Formula, Symmetry, System, Theory, Remark, Result
zinc-blende Si0.5Ge0.5, -, "Au atom occupying a Si lattice site (Au_Si), an ordered alloy, charge +1, spin 1, about C1 symmetry, nucleus: Au with 4 Ge at 2.49 to 2.53 Å, part of the defect and with the most spin", PBEsol on HSE06 geometries, the ground state is unsure, atomic spin population (Voronoi partitioning) 0.262 electrons
Co, Fm-3m, "solute Sn on the (111) surface, unreconstructed, with the B step (close-packed, with a triangular microfacet), on the vicinal (332) surface with terraces 11.3 Å wide, one Sn per 7.3 Å of step", RPBE on rescaled PBEsol geometries, the same calculation in r2SCAN+rVV10 missed its lab check, "E_terrace − E_step (total energies at the most stable site of each kind, positive if the step is preferred) 0.38 eV; ΔE_step per unit step length (Sn, terrace → step) -50 meV/Å; log₁₀ of the step/terrace Boltzmann population ratio per site at 25 °C (lowest-energy site of each, dilute limit) 6.4; log₁₀ of the step/terrace Boltzmann population ratio per site at 200 °C (lowest-energy site of each, dilute limit) 4.0; log₁₀ of the step/terrace Boltzmann population ratio per site at 400 °C (lowest-energy site of each, dilute limit) 2.8"
zinc monoselenide, -, "Al–Li complex (Al_Zn–Li_Zn), charge 0, atom: Se with 1 Al at 2.37 Å, 2 Zn at 2.46 Å and 1 Li at 2.51 Å, 2.4 Å from the defect", PBEsol ΔSCF on r²SCAN geometries, "such values missed their lab check, which had only other elements", Se 3d BE shift vs. pristine crystal 0.03 eV
single O vacancy in the near-interface region of an amorphous SiO2/(-201)-oriented β-Ga2O3 structure, -, "within a-SiO2, 4.2 Å beyond interface 2, first shell of 2 Si", HSE06, one site in one model; this method missed its lab check; includes rebonding, "vertical level above valence band of β-Ga2O3 (charge +1 to +2) 1.00 eV; relaxation energy after the vertical transition from charge +1 to +2 2.15 eV; mass-weighted atomic displacement on charge capture or emission, ΔQ (+2/+1) 10.5 amu^½ Å"